DFT results

With r2SCAN+D3(BJ), we obtain for GeInSbSe [P3m1, no. 156] (on the lattice of GeGaSbSe) a lowest optical phonon at the zone centre (negative if imaginary) of 40.30 cm⁻¹.

Calculations on the cesium rubidium gold bromide CsRb5Au2Br4 [C2/m, no. 12] (-1.5% biaxial strain in the (001) plane, other dimensions held) with DFT-PBEsol yield a lowest optical phonon at the zone centre (negative if imaginary) of 32.04 cm⁻¹, a mean electronic relative permittivity of 3.049 and a long-wavelength refractive index (mean over directions) of 1.746.

Calculations on D022 NbPd3 (-1% biaxial strain in the (110) plane) with PET-OMat-S (machine-learned potential) yield a lowest optical phonon at the zone centre (negative if imaginary) of 149.0 cm⁻¹.

Calculations on YZnAsS [R-3m] (on the lattice of YZnPS) with r2SCAN+D3(BJ) yield a lowest optical phonon at the zone centre (negative if imaginary) of 41.09 cm⁻¹.

With rVV10, we obtain for Si2Te [Cmcm, no. 63] a lowest optical phonon at the zone centre (negative if imaginary) of 39.07 cm⁻¹.

With rVV10, we obtain for the hafnium platinum sulfide HfPtS4 [P-3m1, no. 164] (+2% biaxial strain in the (0001) plane) a lowest optical phonon at the zone centre (negative if imaginary) of 28.08 cm⁻¹.

With DFT-HSE06, we obtain for Cu2RhAl3 intermetallic [Cmmm, no. 65] a lowest optical phonon at the zone centre (negative if imaginary) of 85.54 cm⁻¹.

With DFT-PBEsol, we obtain for Pb3SnS2Se2 [Cmmm, no. 65] (at 4 GPa) a lowest optical phonon at the zone centre (negative if imaginary) of 24.92 cm⁻¹.

With PET-OMat-S (machine-learned potential), we obtain for Mg2GeSiN4 [I-4, no. 82] a lowest optical phonon at the zone centre (negative if imaginary) of 258.4 cm⁻¹.

With DFT-r2SCAN, we obtain for the rubidium actinium yttrium telluride Rb2AcYTe4 [P2/m, no. 10] a lowest optical phonon at the zone centre (negative if imaginary) of 43.91 cm⁻¹, a mean electronic relative permittivity of 5.357 and a long-wavelength refractive index (mean over directions) of 2.314.

Calculations on the potassium thallium chloride K2TlCl3 [Immm, no. 71] (+0.5% biaxial strain in the (100) plane) with DFT-r2SCAN yield a lowest optical phonon at the zone centre (negative if imaginary) of 45.56 cm⁻¹.

Calculations on Lu2AgP2O [C2/m] with DFT-PBEsol yield a lowest optical phonon at the zone centre (negative if imaginary) of 70.37 cm⁻¹.

Calculations on Sr2SiF8 [C2/m, no. 12] (+1% uniaxial strain along [001]) with DFT-HSE06 yield a lowest optical phonon at the zone centre (negative if imaginary) of 80.85 cm⁻¹.

With r2SCAN+D3(BJ), we obtain for Hf2TiS5Se [Cm] (+3% uniaxial strain along [100]) a lowest optical phonon at the zone centre (negative if imaginary) of -25.15 cm⁻¹.

With DFT-r2SCAN, we obtain for the rubidium mercury indium fluoride RbHgInF6 [P312, no. 149] a lowest optical phonon at the zone centre (negative if imaginary) of 42.04 cm⁻¹.

With DFT-HSE06, we obtain for CaMg2Pd3 intermetallic [P4/mmm, no. 123] a lowest optical phonon at the zone centre (negative if imaginary) of 70.98 cm⁻¹.

Calculations on TaNb2CN2 [Cm, no. 8] with DFT-PBEsol yield a lowest optical phonon at the zone centre (negative if imaginary) of 179.5 cm⁻¹, an electron-phonon coupling constant λ of 0.299 and an electrons' mean free path at 300 K of 6.533 nm.

With DFT-PBEsol, we obtain for chalcopyrite CuAlTe2 (+3% biaxial strain in the (100) plane, other dimensions held) a lowest optical phonon at the zone centre (negative if imaginary) of 61.87 cm⁻¹.

With DFT-PBEsol, we obtain for Ca2YGa3 intermetallic [P4/mmm, no. 123] a lowest optical phonon at the zone centre (negative if imaginary) of 83.97 cm⁻¹.

Calculations on Zn3PI3 [Pm] (-1.2% uniaxial strain along [100]) with DFT-r2SCAN yield a lowest optical phonon at the zone centre (negative if imaginary) of 38.19 cm⁻¹, a mean electronic relative permittivity of 5.405 and a long-wavelength refractive index (mean over directions) of 2.325.

With PET-MAD-S 1.6 (machine-learned potential), we obtain for B3 BeS (+1% biaxial strain in the (110) plane) a lowest optical phonon at the zone centre (negative if imaginary) of 550.4 cm⁻¹.

With DFT-PBEsol, we obtain for Mg2Hg2Se3Te [P3m1, no. 156] a lowest optical phonon at the zone centre (negative if imaginary) of 19.83 cm⁻¹.

Calculations on In6SbPTe4 [C2/m, no. 12] with DFT-PBEsol yield a lowest optical phonon at the zone centre (negative if imaginary) of 43.90 cm⁻¹.

Calculations on MnCoNiZn intermetallic [F-43m, no. 216] with HISS (remark: doubtful) yield a lowest optical phonon at the zone centre (negative if imaginary) of 180.8 cm⁻¹.